Calculated properties

## Mg-doped monoclinic Hf$_{0.5}$Zr$_{0.5}$O$_2$ (P21/c) with Mg on 6.25% of cation sites and charge-compensating vacancies on 3.12% of O sites, film constrained in plane to the (111) net of the polar phase, biaxially strained by -2%, own lowest-energy orientation, alloy modeled by one Hf$_{15}$Zr$_{15}$Mg$_2$O$_{62}$ SQS
r²SCAN results
remark: not checked against measurements; the monoclinic phase is strongly distorted
energy relative to the polar Pca21 film: -12.8 meV per formula unit

## HfO$_2$ in the orthorhombic Pbcn structure, in-plane lattice fixed to the polar phase's (101) plane at +3% biaxial strain, most stable orientation of this phase
HSE06 on r2SCAN+rVV10 geometries results
remark: not checked against measurements
energy relative to the polar Pca21 film: -48.8 meV per formula unit

## Ba-doped monoclinic Hf$_{0.5}$Zr$_{0.5}$O$_2$ (P21/c) with Ba on 6.25% of cation sites and charge-compensating vacancies on 3.12% of O sites, film constrained in plane to the (001) net of the polar phase, biaxially strained by 0%, own lowest-energy orientation, alloy modeled by one Hf$_{15}$Zr$_{15}$Ba$_2$O$_{62}$ SQS
HSE06 on r2SCAN+rVV10 geometries results
remark: not checked against measurements
energy relative to the polar Pca21 film: -28.4 meV per formula unit

## Sr-substituted polar orthorhombic ZrO$_2$ with Sr on 6.25% of cation sites and 3.12% of the O sites vacant to compensate it, film constrained in plane to the (111) net of the polar phase, biaxially strained by 0%, own lowest-energy orientation, alloy modeled by one Zr$_{30}$Sr$_2$O$_{62}$ SQS
LDA results
remark: not checked against measurements
energy relative to the polar Pca21 film: 0.0 meV per formula unit

## Ca-doped monoclinic HfO$_2$ (P21/c) with Ca on 6.25% of cation sites and charge-compensating vacancies on 3.12% of O sites, film constrained in plane to the (001) net of the polar phase, biaxially strained by -2%, own lowest-energy orientation, alloy modeled by one Hf$_{30}$Ca$_2$O$_{62}$ SQS
r2SCAN+rVV10 results
remark: not checked against measurements
energy relative to the polar Pca21 film: -10.0 meV per formula unit

## Pbcn-phase HfO$_2$ with 3.12% uncompensated O vacancies on the O sublattice, clamping: polar-phase (111) plane at +2% biaxial strain, orientation: lowest in energy for this phase, cell: Hf$_{32}$O$_{62}$
r2SCAN+rVV10 results
remark: not checked against measurements
energy relative to the polar Pca21 film: 71.9 meV per formula unit

## antipolar orthorhombic Pbca ZrO$_2$ with a calcium cation fraction of 6.25% and a compensating oxygen-vacancy concentration of 3.12% of O sites, film constrained in plane to the (001) net of the polar phase, biaxially strained by 0%, own lowest-energy orientation, alloy modeled by one Zr$_{30}$Ca$_2$O$_{62}$ SQS
r2SCAN+rVV10 results
remark: not checked against measurements; the polar phase is strongly distorted
energy relative to the polar Pca21 film: -6.7 meV per formula unit

## Sn:HfO$_2$ in the antipolar Pbca phase, 6.25 cation% Sn, film constrained in plane to the (001) net of the polar phase, biaxially strained by +2%, own lowest-energy orientation, alloy modeled by one Hf$_{30}$Sn$_2$O$_{64}$ SQS
LDA results
remark: not checked against measurements
energy relative to the polar Pca21 film: -24.4 meV per formula unit

## Hf$_{0.5}$Zr$_{0.5}$O$_2$ in the polar orthorhombic phase (space group Pca2_1, No. 29) with uncompensated V_O on 1.56% of O sites, film constrained in plane to the (001) net of the polar phase, biaxially strained by +2%, own lowest-energy orientation, alloy modeled by one Hf$_{16}$Zr$_{16}$O$_{63}$ SQS
GGA-PBEsol results
remark: not checked against measurements
energy relative to the polar Pca21 film: -8.5 meV per formula unit

## antipolar orthorhombic (Pbca) ZrO$_2$ co-doped with 6.25 cat.% Al and 6.25 cat.% Ta, film constrained in plane to the (001) net of the polar phase, biaxially strained by -2%, own lowest-energy orientation, alloy modeled by one Zr$_{28}$Al$_2$Ta$_2$O$_{64}$ SQS
r2SCAN+rVV10 results
remark: not checked against measurements
energy relative to the polar Pca21 film: -8.8 meV per formula unit

## monoclinic P21/c Hf$_{0.5}$Zr$_{0.5}$O$_2$ doped with 6.25% Sn on the cation sites, film constrained in plane to the (001) net of the polar phase, biaxially strained by 0%, own lowest-energy orientation, alloy modeled by one Hf$_{15}$Zr$_{15}$Sn$_2$O$_{64}$ SQS
GGA-PBEsol results
remark: not checked against measurements
energy relative to the polar Pca21 film: -44.5 meV per formula unit

## N-doped Pca2₁ ZrO$_2$ with N substituting on 3.12% of the anion sublattice and compensating O vacancies on 1.56% of O sites, clamping: polar-phase (111) plane at 0% biaxial strain, orientation: lowest in energy for this phase, cell: Zr$_{32}$O$_{61}$N$_2$
r²SCAN results
remark: not checked against measurements
energy relative to the polar Pca21 film: 0.0 meV per formula unit

## tetragonal (P42/nmc) Hf0.5Zr0.5O2 with La on 6.25% of the cation sites and Ta on 6.25% of the cation sites, clamped to the polar phase's (001) plane at 0% biaxial strain, in its own lowest orientation, one quasi-random Hf14Zr14La2Ta2O64 cell
r2SCAN+rVV10 results
remark: this method missed its lab check; the tetragonal cell is distorted, and is tetragonal only on average
energy relative to the polar Pca21 film: 29.4 meV per formula unit

## antipolar orthorhombic (Pbca) HfO2 with In on 6.25% of the cation sites and compensating vacancies on 1.56% of the O sites, clamped to the polar phase's (001) plane at +2% biaxial strain, in its own lowest orientation, one quasi-random Hf30In2O63 cell
HSE06 on r2SCAN+rVV10 geometries results
remark: not checked against measurements
energy relative to the polar Pca21 film: -10.5 meV per formula unit

## Gd-doped monoclinic HfO$_2$ (P21/c) with Gd on 12.5% of cation sites and charge-compensating vacancies on 3.12% of O sites, film constrained in plane to the (001) net of the polar phase, biaxially strained by +2%, own lowest-energy orientation, alloy modeled by one Hf$_{28}$Gd$_4$O$_{62}$ SQS
r2SCAN+rVV10 results
remark: not checked against measurements
energy relative to the polar Pca21 film: -46.0 meV per formula unit

## Sr-doped monoclinic Hf$_{0.5}$Zr$_{0.5}$O$_2$ (P21/c) with Sr on 6.25% of cation sites and charge-compensating vacancies on 3.12% of O sites, film constrained in plane to the (001) net of the polar phase, biaxially strained by -2%, own lowest-energy orientation, alloy modeled by one Hf$_{15}$Zr$_{15}$Sr$_2$O$_{62}$ SQS
r2SCAN+rVV10 results
remark: not checked against measurements
energy relative to the polar Pca21 film: -6.3 meV per formula unit